At the GGA-PBEsol level, Na2TaNbO6 (R3) shows a C33 of 95.39 GPa, a C44 of 27.56 GPa, a Poisson's ratio (Voigt–Reuss–Hill average) of 0.291, a longitudinal wave velocity of the polycrystalline aggregate of 5.079 km/s, a polycrystalline transverse sound velocity of 2.756 km/s and an elastic Debye temperature θD of 390.9 K.

At the GFN1-xTB (tight binding) level, monoclinic Al2GaP3 (No. 9) (under biaxial strain of +3% in the (001) plane) shows an E_strained − E_unstrained of 17.16 meV per atom and an average in-plane stress (tensile positive) of 4.034 GPa.

According to r²SCAN, Cd2V2O7 (C2/m) (-3.6% biaxial strain in the (001) plane, other dimensions held) has a harmonic mean of the directional hole effective masses of 1.791 m₀ and an average in-plane stress (tensile positive) of -8.242 GPa.

At the PBE+U level, cubic perovskite CaVO3 (at 3 GPa) (remark: doubtful) shows a largest single-site spin moment (m_max) of 1.101 Bohr magnetons.